DFT results

Cu(111) (clean surface), (1,3-cyclohexadiene)(methylcyclopentadienyl)iridium adsorbed on a full inhibitor layer of aniline (bound by aniline → C6H6N* + ½ H2; 5.4 per nm²), less one molecule per cell,, 1.48 nm² surface unit cell | rev-vdW-DF2//r2SCAN+rVV10 (remark: not checked against measurements) | molecular adsorption energy (negative if bound) -0.56 eV
amorphous HfO2 with 6.7 OH per nm², reaction O-H* + InMe3 → O-InMe2* + CH4 (InMe3 = trimethylindium) at a full inhibitor layer of (dimethylamino)trimethylsilane (bound by SiMe3(NMe2) + H* → SiC3H9* + C2H7N; 2.5 per nm²), 1.19 nm² cell | r2SCAN+rVV10 (remark: one patch of a glass that a learned potential made) | H–C distance between the reacting atoms in the transition state 1.41 Å | In–O distance between the reacting atoms in the transition state 2.19 Å | O–H distance between the reacting atoms in the transition state 1.24 Å | In–C distance between the reacting atoms in the transition state 2.37 Å
clean (100) surface of TiN, reaction C2F3O2* → CF3* + CO2 at a full inhibitor layer of CF3COOH (bound by CF3COOH → C2O2F3* + ½ H2; 5.6 per nm²), 1.78 nm² surface unit cell | r2SCAN+rVV10 (remark: this method missed its lab check on layers' densities and losses; a higher saddle may lie on the way) | kinetic barrier 3.03 eV
bare Ru(0001), bis(1-dimethylamino-2-propoxo)nickel adsorbed, 1.57 nm² cell | transition-state theory on r2SCAN+rVV10 (remark: the adsorbed molecule has a nearly broken bond) | Arrhenius activation energy for molecular desorption (250 °C) 3.47 eV | log10(A_des / s⁻¹) for molecular desorption at 250 °C 18.4 | base-10 logarithm of the rate constant for desorption of the intact molecule in s⁻¹ at 150 °C -22.9 | base-10 logarithm of the rate constant for desorption of the intact molecule in s⁻¹ at 250 °C -15.0 | base-10 logarithm of the rate constant for desorption of the intact molecule in s⁻¹ at 350 °C -9.7 | base-10 logarithm of the rate constant for desorption of the intact molecule in s⁻¹ at 450 °C -5.8
bare W(110), reaction HfCl4 → HfCl3* + Cl* at a full inhibitor layer of aniline (bound by aniline → C6H6N* + ½ H2; 2.7 per nm²), 1.48 nm² cell, gas at 10 Pa | transition-state theory on rev-vdW-DF2//r2SCAN+rVV10 (remark: not checked against measurements; from a constrained structure, not a true saddle; the product can fall back, so it assumes a further step that takes 1 s; the top may be a constrained point on the way into the layer; with estimated vibrations) | lg(r_net / s⁻¹) per site, competing pathways excluded, T = 150 °C -3.3 | lg(r_net / s⁻¹) per site, competing pathways excluded, T = 250 °C -5.4 | lg(r_net / s⁻¹) per site, competing pathways excluded, T = 350 °C -6.7
a-SiO2 with an OH site density of 4.1 sites/nm², dicarbonyl(methylcyclopentadienyl)(nitrosyl)molybdenum adsorbed on a full inhibitor layer of (dimethylamino)trimethylsilane (bound by SiMe3(NMe2) + H* → SiC3H9* + C2H7N; 2.8 per nm²), 1.45 nm² surface unit cell | r2SCAN+rVV10 (remark: not checked against measurements; one patch of a glass that a learned potential made; the slab has a lower form) | molecular adsorption energy (negative if bound) -0.57 eV